| Formula | Symmetry | Case | Theory | Remark | Result |
|---|---|---|---|---|---|
| tantalum mononitride (TaN) | #187 | free-standing 0.87 nm diameter [0001] nanowire, 16 atoms per repeat, as Ta8N8, 300 K, current along the wire, by projection on atomic spheres | r2SCAN | magnetic here, unlike the bulk, perhaps spuriously; another spin state competes | ballistic conductance fraction at undercoordinated sites 81.0 % |
| PtAl | #198 | free-standing 1.13 nm thick (111) film, 16 atomic layers, unlike faces with the top one Pt-terminated and cut 0.87 Å above the next Al layer, 300 K, current along [10-1], by projection on atomic spheres | r2SCAN | - | layer-resolved ballistic conductance fraction (layer 13 from the top, Pt plane) 5.5 %; layer-resolved ballistic conductance fraction (layer 14 from the top, Al plane) 2.8 %; layer-resolved ballistic conductance fraction (layer 15 from the top, Pt plane) 17.6 %; layer-resolved ballistic conductance fraction (layer 16 from the top, Al plane) 1.6 % |
| MoSi2 | I4/mmm | free-standing 1.17 nm thick (001) film, 9 atomic layers, both faces Si-terminated and cut 1.29 Å above the next Mo layer, with 9.7 Cl atoms/nm² adsorbed in an ordered layer on the top face, 300 K, current along [010], by projection on atomic spheres | r2SCAN | the adsorbed atoms are so close that they probably repel and overlap | layer-resolved ballistic conductance fraction (layer 6 from the top, Si plane) 1.0 %; layer-resolved ballistic conductance fraction (layer 7 from the top, Si plane) 0.7 %; layer-resolved ballistic conductance fraction (layer 8 from the top, Mo plane) 25.5 %; layer-resolved ballistic conductance fraction (layer 9 from the top, Si plane) 8.2 % |
| nickel monosilicide (NiSi) | #62 | free-standing 3.07 nm thick (100) film, 48 atomic layers, both faces Si-terminated and cut 0.87 Å above the next Ni layer, 300 K, current along [010], by projection on atomic spheres | r2SCAN | - | layer-resolved ballistic conductance fraction (layer 19 from the top, Ni plane) 2.8 %; layer-resolved ballistic conductance fraction (layer 20 from the top, Si plane) 0.7 %; layer-resolved ballistic conductance fraction (layer 21 from the top, Si plane) 0.7 %; layer-resolved ballistic conductance fraction (layer 22 from the top, Ni plane) 2.7 %; layer-resolved ballistic conductance fraction (layer 23 from the top, Ni plane) 2.7 %; layer-resolved ballistic conductance fraction (layer 24 from the top, Si plane) 0.7 % |
| titanium mononitride (TiN) | #225 | free-standing 0.48 nm diameter [111] nanowire, 14 atoms per repeat, as Ti7N7, 300 K, current along the wire, by projection on atomic spheres | r2SCAN | magnetic here, unlike the bulk, perhaps spuriously; another spin state competes; very sensitive to the Fermi level | ballistic conductance fraction at undercoordinated sites 90.0 % |
| ruthenium monoaluminide (RuAl) | #221 | free-standing 3.13 nm thick (100) film, 21 atomic layers, both faces Al-terminated, 300 K, current along [010], by projection on atomic spheres | r2SCAN | - | layer-resolved ballistic conductance fraction (layer 1 from the top, Al plane) 0.3 %; layer-resolved ballistic conductance fraction (layer 2 from the top, Ru plane) 4.9 %; layer-resolved ballistic conductance fraction (layer 3 from the top, Al plane) 0.3 %; layer-resolved ballistic conductance fraction (layer 4 from the top, Ru plane) 10.1 %; layer-resolved ballistic conductance fraction (layer 5 from the top, Al plane) 0.4 %; layer-resolved ballistic conductance fraction (layer 6 from the top, Ru plane) 11.3 % |
| W | Im-3m | free-standing 1.19 nm thick (111) film, 13 atomic layers, 300 K, current along [10-1], by projection on atomic spheres | r2SCAN | - | relative contribution of atomic layer 7 from the top to the ballistic conductance 3.6 % |
| tungsten monocarbide (WC) | #187 | free-standing 0.71 nm thick (0001) film, 5 atomic layers, both faces W-terminated, 300 K, current along [11-20], by projection on atomic spheres | r2SCAN | - | layer-resolved ballistic conductance fraction (layer 1 from the top, W plane) 36.6 %; layer-resolved ballistic conductance fraction (layer 2 from the top, C plane) 3.5 %; layer-resolved ballistic conductance fraction (layer 3 from the top, W plane) 19.7 % |
| titanium disilicide (TiSi2) | #70 | free-standing 1.85 nm thick (010) film, with a the shortest axis and c the longest, 27 atomic layers, both faces Si-terminated and cut 0.72 Å above the next Ti layer, 300 K, current along [100], by projection on atomic spheres | r2SCAN | - | layer-resolved ballistic conductance fraction (layer 13 from the top, Si plane) 0.9 %; layer-resolved ballistic conductance fraction (layer 14 from the top, Ti plane) 8.0 %; layer-resolved ballistic conductance fraction (layer 15 from the top, Si plane) 0.9 %; layer-resolved ballistic conductance fraction (layer 16 from the top, Si plane) 0.9 %; layer-resolved ballistic conductance fraction (layer 17 from the top, Ti plane) 8.4 %; layer-resolved ballistic conductance fraction (layer 18 from the top, Si plane) 0.8 % |
| niobium monophosphide (NbP) | #109 | free-standing 0.66 nm diameter [110] nanowire, 10 atoms per repeat, as Nb5P5, 300 K, current along the wire, by projection on atomic spheres | r2SCAN | partly reconstructed from the ideal cut | ballistic conductance fraction at undercoordinated sites 86.0 % |
| molybdenum monophosphide (MoP) | #187 | free-standing 0.84 nm thick (10-10) film, 6 atomic layers, unlike faces with the top one P-terminated, with 9.7 F atoms/nm² adsorbed in an ordered layer on the top face, 300 K, current along [0001], by projection on atomic spheres | r2SCAN | - | ballistic conductance projected onto the F adsorbate, normalized to the total 1.0 %; layer-resolved ballistic conductance fraction (layer 1 from the top, P plane) 1.5 %; layer-resolved ballistic conductance fraction (layer 2 from the top, Mo plane) 37.7 %; layer-resolved ballistic conductance fraction (layer 3 from the top, P plane) 2.2 %; layer-resolved ballistic conductance fraction (layer 4 from the top, Mo plane) 15.5 %; layer-resolved ballistic conductance fraction (layer 5 from the top, P plane) 2.1 % |
| Co | P63/mmc | free-standing 0.61 nm diameter [2-1-10] nanowire, 7 atoms per repeat, 300 K, current along the wire, by projection on atomic spheres | PBEsol | a lower magnetic state may have been missed | ballistic conductance fraction at undercoordinated sites 88.0 % |
| copper (Cu) | #225 | free-standing 0.76 nm thick (110) film, 6 atomic layers, with 5.5 N atoms/nm² adsorbed in an ordered layer on the top face, 300 K, current along [1-10], by projection on atomic spheres | r2SCAN | the adsorbed layer is unstable against desorbing as molecules | ballistic conductance projected onto the N adsorbate, normalized to the total 7.1 %; relative contribution of atomic layer 1 from the top to the ballistic conductance 11.9 %; relative contribution of atomic layer 2 from the top to the ballistic conductance 13.3 %; relative contribution of atomic layer 3 from the top to the ballistic conductance 14.5 %; relative contribution of atomic layer 4 from the top to the ballistic conductance 20.4 %; relative contribution of atomic layer 5 from the top to the ballistic conductance 16.2 % |
| cobalt disilicide (CoSi2) | #225 | free-standing 0.61 nm thick (111) film, 6 atomic layers, both faces Si-terminated and cut 0.77 Å above the next Co layer, with 8.2 Cl atoms/nm² adsorbed in an ordered layer on the top face, 300 K, current along [10-1], by projection on atomic spheres | r2SCAN | - | layer-resolved ballistic conductance fraction (layer 6 from the top, Si plane) 8.6 % |
| NbAs | I41md | free-standing 0.69 nm thick (100) film, 4 atomic layers, with 2.4 H atoms/nm² adsorbed in an ordered layer on the top face, 300 K, current along [010], by projection on atomic spheres | r2SCAN | a slightly lower magnetic state may exist | ballistic conductance projected onto the H adsorbate, normalized to the total 0.1 %; layer-resolved ballistic conductance fraction (layer 1 from the top, mixed Nb–As plane) 23.4 %; layer-resolved ballistic conductance fraction (layer 2 from the top, mixed Nb–As plane) 22.9 %; layer-resolved ballistic conductance fraction (layer 3 from the top, mixed Nb–As plane) 22.6 %; layer-resolved ballistic conductance fraction (layer 4 from the top, mixed Nb–As plane) 31.1 % |
| aluminium (Al) | #225 | free-standing 1.28 nm diameter [110] nanowire, 23 atoms per repeat, 300 K, current along the wire, by projection on atomic spheres | r2SCAN | - | ballistic conductance fraction at undercoordinated sites 63.0 % |
| IrAl | #221 | free-standing 3.03 nm thick (111) film, 35 atomic layers, both faces Al-terminated, 300 K, current along [10-1], by projection on atomic spheres | r2SCAN | - | layer-resolved ballistic conductance fraction (layer 19 from the top, Al plane) 0.2 %; layer-resolved ballistic conductance fraction (layer 20 from the top, Ir plane) 4.9 %; layer-resolved ballistic conductance fraction (layer 21 from the top, Al plane) 0.2 %; layer-resolved ballistic conductance fraction (layer 22 from the top, Ir plane) 4.4 %; layer-resolved ballistic conductance fraction (layer 23 from the top, Al plane) 0.1 %; layer-resolved ballistic conductance fraction (layer 24 from the top, Ir plane) 4.0 % |
| iridium (Ir) | #225 | free-standing 0.96 nm thick (100) film, 5 atomic layers, 300 K, current along [011], by projection on atomic spheres | r2SCAN | - | relative contribution of atomic layer 1 from the top to the ballistic conductance 22.0 %; relative contribution of atomic layer 2 from the top to the ballistic conductance 18.9 %; relative contribution of atomic layer 3 from the top to the ballistic conductance 18.1 % |
| copper dialuminide (CuAl2) | #140 | free-standing 0.57 nm thick (110) film, 5 atomic layers, both faces Al-terminated and cut 1.35 Å above the next Al layer, with 4.9 H atoms/nm² adsorbed in an ordered layer on the top face, 300 K, current along [001], by projection on atomic spheres | r2SCAN | - | ballistic conductance projected onto the H adsorbate, normalized to the total 1.2 %; layer-resolved ballistic conductance fraction (layer 1 from the top, Al plane) 17.7 %; layer-resolved ballistic conductance fraction (layer 2 from the top, Al plane) 6.7 %; layer-resolved ballistic conductance fraction (layer 3 from the top, Cu plane) 45.9 %; layer-resolved ballistic conductance fraction (layer 4 from the top, Al plane) 7.7 %; layer-resolved ballistic conductance fraction (layer 5 from the top, Al plane) 20.7 % |
| molybdenum (Mo) | #229 | free-standing 0.75 nm diameter [100] nanowire, 9 atoms per repeat, 300 K, current along the wire, by projection on atomic spheres | r2SCAN | magnetic here, unlike the bulk, perhaps spuriously; functionals differ widely on its moments; another spin state competes | ballistic conductance fraction at undercoordinated sites 91.0 % |
| osmium (Os) | #194 | free-standing 0.65 nm thick (0001) film, 3 atomic layers, 300 K, current along [11-20], by projection on atomic spheres | r2SCAN | - | relative contribution of atomic layer 1 from the top to the ballistic conductance 38.2 %; relative contribution of atomic layer 2 from the top to the ballistic conductance 23.6 % |
| WSi2 | I4/mmm | free-standing 1.26 nm diameter [110] nanowire, 42 atoms per repeat, as W14Si28, 300 K, current along the wire, by projection on atomic spheres | r2SCAN | magnetic here, unlike the bulk, perhaps spuriously; functionals differ widely on its moments; its moments gain little, and may vanish with more k-points; the k-mesh may miscount a channel | ballistic conductance fraction at undercoordinated sites 81.0 % |
| RhSi | P213 | free-standing 1.08 nm thick (111) film, 16 atomic layers, unlike faces with the top one Rh-terminated and cut 0.81 Å above the next Si layer, 300 K, current along [10-1], by projection on atomic spheres | r2SCAN | - | layer-resolved ballistic conductance fraction (layer 7 from the top, Rh plane) 16.6 %; layer-resolved ballistic conductance fraction (layer 8 from the top, Si plane) 0.5 %; layer-resolved ballistic conductance fraction (layer 9 from the top, Rh plane) 3.0 %; layer-resolved ballistic conductance fraction (layer 10 from the top, Si plane) 2.0 %; layer-resolved ballistic conductance fraction (layer 11 from the top, Rh plane) 13.4 %; layer-resolved ballistic conductance fraction (layer 12 from the top, Si plane) 0.7 % |
| nickel monoaluminide (NiAl) | #221 | free-standing 1.29 nm diameter [100] nanowire, 32 atoms per repeat, as Al16Ni16, 300 K, current along the wire, by projection on atomic spheres | r2SCAN | - | ballistic conductance fraction at undercoordinated sites 72.0 % |